According to a mean-field microkinetic model on r2SCAN+rVV10//rev-vdW-DF2 (worse than guessing on published processes), thermal ALD of Ir on Ir(100) using Ir(hfac)(CO)2 followed by H2O (doses: 10 Pa for 2 s then 100 Pa for 10 s, with 5 s purges, hfac: hexafluoroacetylacetonate) (remark: this model missed its lab check; the model has no sink for the precursor's carbon, so any that stays limits growth; self-limited growth) has a net Ir growth per cycle (200 °C) of 1.1 atoms/nm², a net Ir growth per cycle (300 °C) of 2.6 atoms/nm² and a net Ir growth per cycle (400 °C) of 2.5 atoms/nm².